At the HSE06 level, Ba8AgAs5 (#82) shows a calculated least direct gap of 1.52 eV and a calculated band gap with spin-orbit coupling of 1.44 eV.
At the HSE06 level, hulsite (Fe3O2(BO3)) shows a calculated least direct gap of 1.07 eV.
According to HSE06, Ba2CeUAs4 (#10) has a calculated least direct gap of 0.65 eV.
According to HSE06, K2Co(SeO4)2·6H2O (P21/c) has a calculated least direct gap of 4.68 eV.